{"compound": "scandium nickel arsenide (ScNiAs)", "space_group": "F-43m, cubic", "method": "r2SCAN+rVV10", "G-modulus [GPa]": 78, "elastic modulus (E) [GPa]": 194}
{"compound": "ordered MoOBr0.5Cl2.5", "space_group": "Cm, monoclinic", "system": "double counting: following, bands: pbesol, kelvin: 600", "method": "PBEsol+DMFT at 600 K, paramagnetic", "DMFT band gap in the paramagnetic phase [eV]": 0.3, "largest long-lived local moment along one axis in paramagnetic DMFT [Bohr magnetons]": 0.89, "largest single-axis instantaneous local moment from dynamical mean-field theory [Bohr magnetons]": 1.74}
{"compound": "Mn4AlSnGe", "space_group": "P4/nmm", "method": "r²SCAN", "mass density [g/cm^3]": 6.64, "decomposition energy (negative if stable) [meV per atom]": 65, "cohesive energy of the solid [eV per atom]": 3.50, "density of states at the Fermi energy [per eV per atom]": 0.46}
{"compound": "iron scandium selenide (FeScSe3)", "space_group": "I41/amd, tetragonal", "method": "r2SCAN+rVV10", "mean atomic volume [Å³/atom]": 23.4}